crystal	symmetry	system	method	E_ads(C) from RPBE [eV]
Zr₂YN₃	C2/m	-	RPBE	2.75
PrNiGe3	Cmmm	(131) surface	RPBE	3.31